With r²SCAN, we obtain for a free-standing 1.19 nm thick (111) film of Au in Fm-3m (5 atomic layers, with 6.8 H atoms/nm² adsorbed in an ordered layer on the top face) (remark: the adsorbed layer is unstable against desorbing as molecules) a vertical distance of hydrogen above the slab's uppermost atom of 0.66 angstrom and a d_min(H_ads–Au) of 1.87 angstrom.